Computed values

## ferroelectric NbLiO₃ [R3c], Ir-on-Nb substitution (Ir_Nb)
r²SCAN results
Bader charge of the Ir atom (defect charge +4): 2.69 e
Bader charge of the Ir atom (defect charge +3): 2.58 e
Bader charge of the Ir atom (defect charge +2): 2.46 e
Bader charge of the Ir atom (defect charge +1): 2.33 e
Bader charge of the Ir atom (defect charge 0): 2.13 e
Bader charge of the Ir atom (defect charge -1): 1.90 e